Computed values

Compound  Symmetry  Case  Theory  Remark  Workfunction [eV]
B2 Mn2 Y1(100) surface  I4/mmm, tetragonal  6.9 Å thick  r2SCAN meta-GGA  doubtful  3.84